Relaxed structures from a DFT study of these cases:
- the sublimation Ti2(dmae)4(C2H4O2)2(s) → Ti2(dmae)4(C2H4O2)2(g) (C2H4O2 has SMILES [O-]CC[O-]); molecular crystal
- the sublimation 1/2 Ti2(dmae)4(C2H4O2)2(s) → TiC10H24N2O4(g) (C2H4O2 has SMILES [O-]CC[O-]); molecular crystal
- gaseous Ti2(dmae)4(C2H4O2)2 in the saturated vapor over solid Ti2(dmae)4(C2H4O2)2 (C2H4O2 has SMILES [O-]CC[O-]); molecular crystal
- gaseous TiC10H24N2O4 in the saturated vapor over solid Ti2(dmae)4(C2H4O2)2 (C2H4O2 has SMILES [O-]CC[O-]); molecular crystal
- gaseous Ti2(dmae)4(C2H4O2)2 (C2H4O2 has SMILES [O-]CC[O-])
- gaseous TiC10H24N2O4, the monomer of Ti2(dmae)4(C2H4O2)2 (C2H4O2 has SMILES [O-]CC[O-])

They can include metastable forms, forms that only their symmetry keeps from distorting, and reference structures, such as a clean host or a free molecule. Many lattices were held, and may come from another functional.

The crystal (TiC10H24N2O4), relaxed in rev-vdW-DF2 with the lattice free:
{"group": "P-1", "cell": {"a": 8.189, "b": 9.336, "c": 9.697, "alpha": 104.07, "beta": 105.33, "gamma": 97.44}, "sites": [["C", "2i", 0.0782, 0.0873, 0.3074], ["C", "2i", 0.1603, 0.5908, 0.7972], ["C", "2i", 0.1654, 0.2921, 0.0298], ["C", "2i", 0.2424, 0.8964, 0.2607], ["C", "2i", 0.2472, 0.2669, 0.9033], ["C", "2i", 0.2524, 0.0228, 0.5138], ["C", "2i", 0.2745, 0.7431, 0.278], ["C", "2i", 0.2919, 0.4736, 0.5415], ["C", "2i", 0.3197, 0.6386, 0.6286], ["C", "2i", 0.3936, 0.807, 0.8786], ["H", "2i", 0.0079, 0.1392, 0.3823], ["H", "2i", 0.0132, 0.9578, 0.8068], ["H", "2i", 0.0641, 0.6557, 0.7549], ["H", "2i", 0.0674, 0.3625, 0.0088], ["H", "2i", 0.0989, 0.1836, 0.0358], ["H", "2i", 0.1135, 0.4715, 0.7317], ["H", "2i", 0.1492, 0.6689, 0.2618], ["H", "2i", 0.1504, 0.2496, 0.7937], ["H", "2i", 0.1565, 0.4138, 0.516], ["H", "2i", 0.1665, 0.8792, 0.1433], ["H", "2i", 0.1728, 0.07, 0.5818], ["H", "2i", 0.1734, 0.6007, 0.9149], ["H", "2i", 0.1817, 0.1774, 0.3074], ["H", "2i", 0.2149, 0.6922, 0.5781], ["H", "2i", 0.3015, 0.9314, 0.5541], ["H", "2i", 0.3033, 0.8784, 0.8401], ["H", "2i", 0.3079, 0.1672, 0.896], ["H", "2i", 0.3172, 0.4636, 0.4334], ["H", "2i", 0.3597, 0.7548, 0.3915], ["H", "2i", 0.3641, 0.114, 0.5315], ["H", "2i", 0.3691, 0.9722, 0.2809], ["H", "2i", 0.4034, 0.8126, 0.9952], ["H", "2i", 0.4444, 0.7, 0.6289], ["H", "2i", 0.4787, 0.1501, 0.1294], ["N", "2i", 0.146, 0.9651, 0.3569], ["N", "2i", 0.3312, 0.6488, 0.7856], ["O", "2i", 0.2972, 0.3673, 0.1661], ["O", "2i", 0.3527, 0.6773, 0.1718], ["O", "2i", 0.3768, 0.3996, 0.9417], ["O", "2i", 0.4054, 0.4055, 0.6302], ["Ti", "2i", 0.4726, 0.5214, 0.1668]]}

A free molecule (20 C, 48 H, 4 N, 8 O and 2 Ti atoms), relaxed in rev-vdW-DF2:
82
pbc="F F F"
H -5.356 4.984 -3.281
H -3.591 5.251 -3.098
H -4.532 4.45 -1.799
H -5.146 3.79 -5.299
H -4.092 2.353 -5.401
H -3.364 3.992 -5.322
H 5.356 -4.984 3.281
H 3.591 -5.251 3.098
H 4.532 -4.45 1.799
H 5.146 -3.79 5.299
H 4.092 -2.353 5.401
H 3.364 -3.992 5.322
H -3.184 3.023 -0.872
H -3.99 1.521 -1.412
H 3.184 -3.023 0.872
H 3.99 -1.521 1.412
H -3.306 -1.39 -0.629
H -3.582 -2.102 0.993
H 3.306 1.39 0.629
H 3.582 2.102 -0.993
H -2.741 3.312 2.895
H -0.974 3.53 2.904
H 2.741 -3.312 -2.895
H 0.974 -3.53 -2.904
H -2.103 3.247 -3.14
H -2.828 1.688 -3.624
H 2.103 -3.247 3.14
H 2.828 -1.688 3.624
H -1.198 -2.521 1.316
H -1.426 -2.894 -0.416
H 1.198 2.521 -1.316
H 1.426 2.894 0.416
H 1.469 0.59 2.525
H 0.95 1.317 4.09
H 0.795 2.245 2.562
H 0.097 -1.302 2.83
H -1.657 -1.109 3.179
H -0.439 -0.679 4.428
H -1.469 -0.59 -2.525
H -0.95 -1.317 -4.09
H -0.795 -2.245 -2.562
H -0.097 1.302 -2.83
H 1.657 1.109 -3.179
H 0.439 0.679 -4.428
H -1.429 1.694 4.493
H -2.602 0.955 3.347
H 1.429 -1.694 -4.493
H 2.602 -0.955 -3.347
O -1.924 1.433 -1.21
O 1.924 -1.433 1.21
O -2.779 -0.184 0.968
O 2.779 0.184 -0.968
O -1.732 2.525 1.266
O 1.732 -2.525 -1.266
N -4.214 3.239 -3.499
N 4.214 -3.239 3.499
O -0.624 -1.015 0.011
O 0.624 1.015 -0.011
C -4.429 4.543 -2.887
C -4.199 3.351 -4.95
C 4.429 -4.543 2.887
C 4.199 -3.351 4.95
C -3.092 2.154 -1.552
C 3.092 -2.154 1.552
C -2.893 -1.473 0.397
C 2.893 1.473 -0.397
C -1.783 2.819 2.643
C 1.783 -2.819 -2.643
C -3 2.591 -3.014
C 3 -2.591 3.014
C -1.491 -2.091 0.342
C 1.491 2.091 -0.342
C 0.728 1.243 3.005
C -0.656 -0.687 3.34
C -0.728 -1.243 -3.005
C 0.656 0.687 -3.34
C -1.656 1.512 3.421
C 1.656 -1.512 -3.421
N -0.615 0.676 2.789
N 0.615 -0.676 -2.789
Ti -1.321 0.898 0.453
Ti 1.321 -0.898 -0.453

A free molecule (20 C, 48 H, 4 N, 8 O and 2 Ti atoms), relaxed in rev-vdW-DF2:
82
pbc="F F F"
H 0.058 -1.762 -5.019
H 1.763 -2.155 -5.409
H 1.36 -0.783 -4.313
H -0.498 -3.869 -4.151
H 0.499 -4.622 -2.876
H 1.12 -4.526 -4.556
H -4.336 3.203 -0.487
H -4.947 3.857 1.067
H -3.327 4.331 0.462
H -5.197 1.398 1.882
H -4.646 0.985 0.227
H -3.767 0.331 1.631
H 4.01 -1.765 -1.9
H 3.069 -0.747 -3.011
H -2.713 0.786 3.443
H -1.743 2.086 4.185
H -0.703 -0.892 -2.697
H -1.521 0.656 -3.119
H 1.883 0.906 3.89
H 2.732 -0.652 4.157
H 3.687 3.118 -2.304
H 3.828 3.25 -0.535
H -2.62 -2.878 3.334
H -2.783 -2.954 1.562
H 3.155 -3.193 -3.627
H 2.364 -3.594 -2.074
H -2.277 3.649 2.381
H -3.745 3.04 3.202
H -2.01 1.131 -0.761
H -2.243 -0.636 -0.865
H 3.166 -0.927 1.764
H 3.409 0.828 2.013
H 0.835 2.778 1.83
H 1.441 4.361 1.216
H 2.508 2.917 1.218
H -0.771 3.049 -1.404
H -0.52 4.399 -0.246
H -1.027 2.777 0.349
H 0.182 -2.52 -0.83
H -0.449 -4.102 -0.24
H -1.478 -2.635 -0.183
H 2.058 -2.646 0.612
H 1.839 -2.922 2.377
H 1.515 -4.254 1.212
H 1.874 4.63 -1.163
H 1.292 3.343 -2.275
H -0.874 -4.419 2.131
H -0.235 -3.187 3.275
O 2.2 -1.109 -1.163
O -0.978 1.274 2.449
O 0.386 0.817 -2.301
O 0.822 -0.787 3.348
O 3.011 1.484 -1.226
O -1.896 -1.237 2.295
N 1.088 -2.687 -3.444
N -3.408 2.365 1.2
O -0.415 -0.004 -0.081
O 1.566 0.269 1.21
C 1.076 -1.803 -4.603
C 0.53 -3.989 -3.775
C -4.038 3.492 0.533
C -4.298 1.213 1.246
C 2.982 -1.547 -2.252
C -2.089 1.672 3.217
C -0.867 0.156 -2.377
C 2.054 -0.108 3.471
C 3.179 2.875 -1.351
C -2.113 -2.627 2.383
C 2.42 -2.827 -2.865
C -2.908 2.752 2.514
C -1.502 0.178 -0.984
C 2.666 0.009 2.071
C 1.474 3.26 1.078
C -0.416 3.304 -0.396
C -0.45 -3.004 -0.073
C 1.456 -3.158 1.376
C 1.803 3.532 -1.319
C -0.761 -3.33 2.319
N 0.99 2.894 -0.265
N 0.063 -2.692 1.274
Ti 1.461 0.542 -0.778
Ti -0.3 -0.345 1.893

A free molecule (10 C, 24 H, 2 N, 4 O and 1 Ti atoms), relaxed in rev-vdW-DF2:
41
pbc="F F F"
H -2.564 3.999 -3.082
H -3.107 2.292 -2.961
H -1.361 2.693 -3.005
H -3.774 4.664 -1.166
H -3.517 3.851 0.401
H -4.43 3.018 -0.901
H 2.201 0.396 -2.662
H 2.329 -1.107 -3.632
H 3.401 -2.308 -1.808
H 4.123 -0.676 -1.635
H -0.237 1.371 -1.727
H 0.137 2.367 -0.287
H 0.206 -4.614 1.048
H -0.956 -3.533 1.854
H -2.595 1.064 -0.863
H -2.165 2.03 0.573
H -0.173 0.106 2.684
H -0.095 -1.3 3.81
H -1.059 -1.379 2.293
H 2.177 0.241 2.47
H 3.13 -1.188 1.997
H 2.379 -1.107 3.639
H 1.152 -3.312 3.125
H 2.099 -3.226 1.602
O 0.882 -1.113 -2.13
O 2.567 -1.132 -0.319
O -0.228 0.358 0.077
O -0.163 -2.814 0.082
N -2.305 3.165 -1.173
C -2.335 3.025 -2.624
C -3.57 3.695 -0.687
C 2.154 -0.71 -2.615
C 3.174 -1.244 -1.601
C -0.491 1.536 -0.663
C -0.012 -3.554 1.275
C -1.964 1.913 -0.505
C -0.14 -0.988 2.748
C 2.258 -0.851 2.569
C 1.142 -2.952 2.075
N 1.045 -1.474 2.015
Ti 0.686 -1.201 -0.291

A free molecule (10 C, 24 H, 2 N, 4 O and 1 Ti atoms), relaxed in rev-vdW-DF2:
41
pbc="F F F"
H 0.729 0.115 -3.357
H 2.057 1.329 -3.307
H 0.461 1.668 -2.531
H 3.563 -0.305 -2.237
H 2.216 -1.487 -2.455
H 2.942 -1.278 -0.854
H -2.329 -2.983 -0.522
H -1.618 -3.888 0.855
H 0.608 -3.788 -0.1
H -0.391 -3.986 -1.578
H 3.363 0.077 0.818
H 2.553 1.477 1.556
H -3.182 1.053 -1.229
H -2.175 2.401 -0.652
H 1.473 2.119 -0.501
H 3.159 1.746 -0.977
H -1.328 2.751 2.338
H -0.478 2.518 0.775
H 0.262 1.915 2.284
H -1.993 -0.857 2.752
H -2.137 0.753 3.557
H -0.53 -0.029 3.348
H -3.303 1.598 1.358
H -3.081 -0.116 0.865
O -1.214 -1.846 0.801
O 0.24 -2.047 -1.16
O 1.327 -0.141 1.103
O -1.154 0.649 -1.036
N 1.661 0.29 -1.484
C 1.206 0.893 -2.744
C 2.66 -0.752 -1.774
C -1.436 -3.073 0.129
C -0.186 -3.319 -0.718
C 2.43 0.676 0.798
C -2.318 1.304 -0.584
C 2.218 1.31 -0.576
C -0.686 2.062 1.752
C -1.518 0.121 2.89
C -2.617 0.881 0.857
N -1.339 0.756 1.578
Ti -0.113 -0.565 -0.041
